Calculated properties

[HISS] interstitial H in amorphous In-Sb oxide (In:Sb = 5:1) (remark: a learned potential made the glass; not checked against measurements; some of its traps are shallow in r2SCAN, and may ionise in a larger cell): σ[ε(+1/-1)], site-to-site = 0.24 eV, SD of the (+1/-1) CTL over sites, with any downhill hop taken in both charge states = 0.27 eV
[r²SCAN] amorphous Ga2O3, O atom (bonded to 3 Ga; 3.46 Å from the defect) (the lower in coupling of 2 such) at an O vacancy (charge +2; the missing O was bonded to 3 Ga; nearest metals Ga at 1.6 Å, Ga at 2.0 Å, Ga at 2.1 Å, Ga at 3.6 Å and Ga at 3.6 Å) (remark: such values missed their lab check; a learned potential made the glass; includes a lasting rearrangement of the glass): ¹⁷O quadrupolar coupling constant C_Q = 6.04 MHz, EFG asymmetry parameter η = 0.78
[HSE06] 4H-silicon carbide, pair made of interstitial hydrogen and vanadium at the silicon position, most stable configuration of each charge state (remark: not checked against measurements): change in defect formation energy at -1.5% volumetric strain under hydrostatic deformation, charge state +1, Fermi level at the VBM = 155 meV, change in defect formation energy at +1.5% volumetric strain under hydrostatic deformation, charge state +1, Fermi level at the VBM = -156 meV, formation enthalpy change of the defect in charge state +1 with -2% equibiaxial strain in the (001) plane, Fermi energy at the valence-band edge = 553 meV, formation enthalpy change of the defect in charge state +1 with +2% equibiaxial strain in the (001) plane, Fermi energy at the valence-band edge = -346 meV, change in defect formation energy at -1% strain under uniaxial stress along [100] for charge state +1, most favorable orientation, Fermi level at the VBM = 152 meV, change in defect formation energy at +1% strain under uniaxial stress along [100] for charge state +1, most favorable orientation, Fermi level at the VBM = -61 meV
[rev-vdW-DF2] loss of one O atom from adsorbed MoO2I2 to the Mo(110) surface, leaving MoOI2* and O*, at a hydrogen precoverage of 10.7 atoms per nm², slab cell with a surface area of 1.12 nm² (remark: this method missed its lab check on clean surfaces' barriers): transition-state energy relative to the gas-phase reactant = -4.31 eV, coverage-induced shift of the transition-state energy from its clean-surface value, both relative to the gas phase = 1.55 eV
[PBEsol on r2SCAN geometries] rhenium (space group #194), Cr solute atom at an Re lattice site near the I2 SF on (0001) (remark: not checked against measurements; this method finds another magnetic state): E_seg at the site nearest the fault plane, negative for binding = -0.202 eV
[PBEsol] Ba5Sn4O13 (space group #139) (remark: its symmetry isn't settled): low-frequency dielectric constant (at 0 K) = 20.8
[PW6B95-D3(BJ)//ωB97X-D3(BJ)] reactant complex of the gas-phase reaction MoH2Cp2 + Si(NH2)(OSiH3)3 → MoH(NH2)Cp2 + SiH(OSiH3)3, singlet; second reactant: a molecular model of an amino group on oxide; surface modeled: silicon oxynitride (remark: not checked against measurements): 298 K enthalpy referenced to the isolated reactants = -46.3 kJ mol⁻¹
[CCSD(T)//ωB97X-D3(BJ)] gas-phase dissociative ionization e⁻ + HfMe(NMe2) → HfMe + NMe2⁺ (rearranged) + 2 e⁻ (remark: not checked against measurements; the spin-orbit correction may lower a closed shell slightly too much): 0 K thermochemical limit for the reaction = 9.84 eV
[transition-state theory on r2SCAN+rVV10] single W adatom on Cu(111) with Si in a quarter of its top layer (remark: not checked against measurements; functionals disagree on its spin; the added element's arrangement is assumed; the prefactor is assumed, and may be tenfold off): surface exchange rate per path for the adatom at 25 °C = 4200 s⁻¹, surface exchange rate per path for the adatom at 100 °C = 290000 s⁻¹, surface exchange rate per path for the adatom at 250 °C = 3.6e+07 s⁻¹, surface exchange rate per path for the adatom at 400 °C = 5.3e+08 s⁻¹
[r²SCAN] non-crystalline In–Ga–Zn oxide with [In]:[Ga]:[Zn] = 1:2:1, Ga atom (with a share of the trapped electrons; neighbours O at 1.85, 1.88 and 1.89 Å; nearest metal Ga at 2.47 Å; 1.59 Å from the defect) at an O vacancy (charge 0; the missing O was bonded to 1 In and 2 Ga; nearest metals Ga at 1.6 Å, Ga at 1.6 Å, In at 2.9 Å, Ga at 3.1 Å and Zn at 3.1 Å) (remark: a learned potential made the glass): defect-induced increase in the s-electron population of the atom's sphere = 0.07
[r2SCAN molecular dynamics] F-exchanged hydroxylated monoclinic HfO2(-111) slab with 2.3 terminal and 2.3 bridging OH nm⁻² and 3.1 F nm⁻² in place of OH, recoil ejection of HfF from the surface, 22.49 eV recoil along the outward surface normal applied to HfF as a unit, bridging ligands included, 6 Hf-O and 1 F-Hf surface bonds, Hf 2.66 Å beneath the topmost atom, 1.31 nm² supercell, T = 0 K, single MD trajectory, fragment taken as the kicked atoms with any ligands carried along, less any that detached (remark: may be off, as the trajectory didn't conserve energy well): rise of the departing fragment at 100.3 fs = 3.53 angstrom, rise of the departing fragment at 121.3 fs = 4.03 angstrom, rise of the departing fragment at 145.3 fs = 4.52 angstrom, rise of the departing fragment at 173.8 fs = 5.02 angstrom, rise of the departing fragment at 200.8 fs = 5.51 angstrom, rise of the departing fragment at 229.3 fs = 6.02 angstrom
[r²SCAN] amorphous ternary oxide containing gallium and zinc in a mole ratio of 2 to 1, Ga atom (bonded to 4 O; 3.51 Å from the defect) at an O vacancy (charge 0; the missing O was bonded to 2 Ga and 1 Zn; nearest metals Ga at 1.4 Å, Ga at 1.7 Å, Zn at 2.3 Å, Ga at 3.1 Å and Ga at 3.1 Å) (remark: not checked against measurements; a learned potential made the glass; with the core hole its sign may differ): initial-state Ga 1s core-level binding energy shift relative to the Ga average in the defect-free film = -0.22 eV, Ga 1s BE shift (initial state only, same atom, defective minus pristine) = -0.10 eV
[rev-vdW-DF2 with HSE06 band edges] gallium(III) phosphide, B_i defect, μi = μi(pure element) for every species (remark: a lower state may be missing; not checked against measurements): formation energy with the Fermi level at midgap = 3.98 eV, equilibrium charge state for a mid-gap Fermi level = 1 e
[PBEsol on HSE06 geometries] aluminum nitride, Ti_Al–Ga_Al center, charge 0, spin 1/2, about C1 symmetry, nucleus: Ga with 4 N at 1.93 to 1.96 Å, part of the defect, 3.19 Å from the atom with the most spin: spin density integrated over the atom's Voronoi cell = 0.015 electrons
[DD-r2SCAN] tetragonal STO (space group #140), Ir_Ti defect, μ_tot(q = +1) = 2 μB, μ_tot(q = 0) = 1 μB (remark: the carrier changes its orbital on the way; depends on the cell's size; may include a distortion of the host itself; from an extrapolated curve; such barriers missed their lab check, and real ones can be far lower): classical electron trapping barrier from configuration-coordinate potential energy curves, defect charge +1 before capture = 0.30 eV, classical hole-capture energy barrier from the crossing of the configuration-coordinate curves, initial charge 0 = 0.28 eV
[HSE06 ΔSCF] SiO2 over Si3N4, Si atom (bonded to 3 O at 1.60 to 1.62 Å and 1 N at 1.69 Å; 4.2 Å from the defect's centre; 0.4 Å into the amorphous SiO2 from the interface) at interstitial O (charge 0; 0.5 Å into the amorphous Si3N4 from the interface) in a stack (remark: atoms' shifts narrowly missed their lab check; one small model of the interface; the frozen core made Si's shifts 12% too large in test molecules; includes this model's interface dipole): ΔBE(Si 2p) vs. the interior mean of defect-free amorphous Si3N4 = 0.65 eV